First-principles data

According to harmonic transition-state theory on r2SCAN+rVV10//rev-vdW-DF2, the reaction AlCpCl2* → AlCl2* + (Cp)* on Al/Co-terminated CoAl(110) (remark: the same calculation in rev-vdW-DF2 missed its lab check on barriers; the energy of spin polarization is rev-vdW-DF2's; the slab's lower magnetic state isn't used) has a log10 of the forward rate constant in s⁻¹ at 200 °C of 5.8, a log10 of the forward rate constant in s⁻¹ at 300 °C of 7.2, a log10 of the forward rate constant in s⁻¹ at 400 °C of 8.2, a log10 of the reverse rate constant in s⁻¹ at 300 °C, per site at unit coverages of 10.1 and a log10 of the reactive sticking coefficient at 300 °C of 0.0.

At the HSE06 ΔSCF on r2SCAN geometries level, a Zn atom (neighbours O at 1.84, 1.86 and 1.87 Å; nearest metal Ga at 3.04 Å; 2.29 Å from the defect) at an O vacancy (charge +2; the missing O was bonded to 1 In and 3 Zn; nearest metals In at 2.2 Å, Zn at 2.3 Å, Zn at 2.4 Å, Zn at 2.5 Å and Ga at 3.6 Å) in a-InGaZnO4 (low density, 5.24 g/cc) (remark: not checked against measurements; a learned potential made the glass; includes a lasting rearrangement of the glass; without the cell's charged background, about 0.2 eV higher per unit of positive charge) shows a XPS chemical shift ΔE_b of the Zn 2p level relative to its mean in the defect-free film of 0.42 eV.

According to rev-vdW-DF2 with HSE06 band edges, a Ti-on-Mo substitution in 2H-MoSe2 (with the pure elements as reservoirs) (remark: not checked against measurements) has a formation energy with the Fermi level at midgap of -0.81 eV and a defect charge state q (E_F at midgap) of -2 e.

At the r2SCAN meta-GGA level, Mo migration by the vacancy mechanism in WSi2 [I4/mmm] (on W's site, paired with a vacancy of W, rich limits set by the pure elements or spontaneous vacancies, ignoring other compounds) (remark: this method missed its lab check; may not be converged with the cell's size; a structure wasn't relaxed in its final electronic state; an upper bound; diffusion in real samples may be far faster) shows an activation energy of diffusion with equilibrium vacancies, W-rich of 10.42 eV and an activation energy of diffusion with equilibrium vacancies, Si-rich of 9.49 eV.

At the CCSD(T)//ωB97X-D3(BJ) level, electron-attachment-induced NH2 loss from gas-phase InH2(NH2) giving InH2⁻ (remark: not checked against measurements) shows a thermochemical threshold at 0 K of 1.91 eV.

At the DFT (PBEsol) level, wurtzite AlN with 33.3% Ga on the cation sublattice (stress-free, one quasi-random Al32Ga16N48 cell) shows an a of 3.134 Å and a c of 5.060 Å.

According to rev-vdW-DF2//r2SCAN+rVV10, HexSH adsorbed on amorphous Al2O3 with 7.2 OH per nm² (coverage 0.45 per nm², intact) (remark: not checked against measurements; one small patch, and a learned potential made the glass; the surface is metastable, as it has a lower form) has an adsorbate binding energy E_b (more negative = stronger binding) of -0.97 eV.

At the r2SCAN meta-GGA level, an Au-on-Hf substitution in m-HfO2 (net spin 0 μB at charge -1 and 1 μB at charge -2) (remark: the host also self-traps holes; such barriers missed their lab check, and real ones can be far lower) shows a classical hole-capture energy barrier from the crossing of the configuration-coordinate curves, initial charge -2 of 0.64 eV and an activation barrier for capture of a hole at charge -2, Marcus model of 0.46 eV.

At the rev-vdW-DF2 with HSE06 band edges level, interstitial Ar in diamond (C) (with the pure elements as reservoirs) (remark: a lower state may be missing; not checked against measurements) shows a formation energy with the Fermi level at midgap of 26.63 eV and a defect charge state q (E_F at midgap) of 0.00 e.

According to r2SCAN+rVV10, Nd-doped, O-deficient tetragonal HfO2 (P42/nmc) with Nd on 6.25% of cation sites and compensating vacancies on 1.56% of O sites (clamped to the polar phase's (111) plane at -2% biaxial strain, in its own lowest orientation, one quasi-random Hf30Nd2O63 cell) (remark: this method missed its lab check; the tetragonal cell is distorted, and is tetragonal only on average; linear only in small fields) has an average low-frequency dielectric constant at constant strain of 37.1, a static permittivity normal to the film at fixed strain, with its fourfold axis at about 55° to the film's normal of 54.8, a lowest eigenvalue of the clamped static dielectric tensor of 23.7, an intermediate principal static κ at fixed strain of 25.6 and a highest principal component of the static clamped-strain permittivity of 61.9.

At the PBEsol + Landauer transport level, the rock-salt TaC(001) / bcc W(110) junction (listed from the bottom up, matched at 5:7 surface cells, strained by up to 0.3%, each crystal's close-packed rows turned from the last one's by 9°) (remark: the same calculation in r2SCAN missed its lab check on sharp joins of pure metals; an idealized interface) shows an ASR (area-specific resistance) of 1.97 fΩ m², an avg. electron reflectance as seen from the bottom TaC side of 64.7 %, an average reflection probability R for electrons incident from the upper W side of 63.5 % and an area-normalised Landauer conductance, G/A of 0.3253 ×10¹⁵ S/m².

According to harmonic transition-state theory on optB88-vdW//rev-vdW-DF2, the dissociation of adsorbed SiCl2F into adsorbed SiClF and Cl on the Ni/Si-terminated NiSi(111) surface (remark: the same calculation in rev-vdW-DF2 missed its lab check on barriers) has a log10 of the forward rate constant in s⁻¹ at 200 °C of 9.9, a log10 of the forward rate constant in s⁻¹ at 300 °C of 10.4, a log10 of the forward rate constant in s⁻¹ at 400 °C of 10.8 and a log10 of the reverse rate constant in s⁻¹ at 300 °C, per site at unit coverages of 5.9.

At the DD-PBE0 on HSE06 geometries level, Zn on Si's site in alpha-quartz SiO2 [P3221] (charge -1, spin 1/2, about C2 symmetry, nucleus: Si with 4 O at 1.59 to 1.63 Å, 1.59 Å from the atom with the most spin, mean of 2 alike) (remark: the isotropic part lacks core polarization) shows a Fermi-contact hyperfine coupling a for silicon-29 of 9.69 MHz and a ²⁹Si anisotropic hyperfine parameter b (with A∥ = a + 2b) of -0.77 MHz.

According to transition-state theory on r2SCAN+rVV10 (no better than guessing on published processes), the initial uptake of tricarbonyl(1,3-cyclohexadiene)ruthenium with no inhibitor on bare Ru(0001) surface relative to amorphous SiO2 with 4.1 OH nm⁻² (precursor at 10 Pa) (remark: this method missed its lab check on sticking probabilities; first steps on ideal surfaces, not a film's selectivity; one patch of a glass that a learned potential made; the limits are for a further step that takes 1 s or no time; the slab has a lower form; this approach missed its lab check on selectivity; uptake on Ru(0001) may be too high; uptake on SiO2 may be too low) has a lower bound on log10(r_uptake on Ru(0001) / r_uptake on SiO2) at 150 °C of 4.6, a lower bound on log10(r_uptake on Ru(0001) / r_uptake on SiO2) at 250 °C of 4.8, a lower bound on log10(r_uptake on Ru(0001) / r_uptake on SiO2) at 350 °C of 4.9, a maximum log10 ratio of uptake rates, Ru(0001) over SiO2, at 150 °C (upper bound) of 12.4, a maximum log10 ratio of uptake rates, Ru(0001) over SiO2, at 250 °C (upper bound) of 13.5 and a maximum log10 ratio of uptake rates, Ru(0001) over SiO2, at 350 °C (upper bound) of 12.0.

According to B2GP-PLYP-D3(BJ)//ωB97X-D3(BJ), the Zn(NiPr2) + H⁺ + 2e⁻ channel in the electron ionization of gas-phase ZnH(NiPr2) (remark: not checked against measurements) has a thermochemical threshold at 0 K of 17.00 eV.

At the r2SCAN+rVV10 level, acetone adsorbed on bare Si(100), with buckled dimers (p(2×2)) (coverage 0.85 per nm², intact) shows a surface distortion energy of 0.35 eV, a deformation energy of the adsorbate of 2.79 eV, an E_int between the deformed adsorbate and surface of -5.40 eV and a change in nonlocal dispersion energy on adsorption of -0.25 eV.